First-principles data

Crystal & Method & Remark & log10 k at 100 °C (high-pressure limit, k in cm³ molecule⁻¹ s⁻¹) & log10 k at 200 °C (high-pressure limit, k in cm³ molecule⁻¹ s⁻¹) & log10 k at 300 °C (high-pressure limit, k in cm³ molecule⁻¹ s⁻¹) & log10 k at 400 °C (high-pressure limit, k in cm³ molecule⁻¹ s⁻¹) \\
\hline
reaction of B(CH3)2(NH2) with NH3 to form B(CH3)(NH2)2 and CH4 in the gas phase & transition-state theory with Eckart tunneling on PBE0-D3(BJ)//ωB97X-D3(BJ) & the same calculation in ωB97M-V missed its lab check on rates & -34.6 & -30.3 & -27.3 & -25.1 \\
the gas-phase ligand exchange Ti(N(CH3)2)4 + SiH2Cl2 → TiH(N(CH3)2)3 + SiHCl2N(CH3)2 & transition-state theory with Eckart tunneling on PBE0-D3(BJ)//ωB97X-D3(BJ) & not checked against measurements & -21.3 & -20.3 & -19.6 & -19.1 \\
gas-phase protolytic ligand exchange between NbCl5 and CH3C(O)OH forming Nb(CH3C(O)O)Cl4 and HCl & transition-state theory with Eckart tunneling on ωB97M-V//ωB97X-D3(BJ) & this method missed its lab check on rates; overstated, as the saddle lies below the reactants & -13.0 & -13.2 & -13.3 & -13.3 \\
vapor-phase protonolysis (C5H5)Ru(CO)2Et + HBr → Ru(C2H5)Br(CO)2 + CpH & transition-state theory with Eckart tunneling on r2SCAN-D4//ωB97X-D3(BJ) & the same calculation in ωB97M-V missed its lab check on rates & -28.0 & -25.0 & -23.0 & -21.6 \\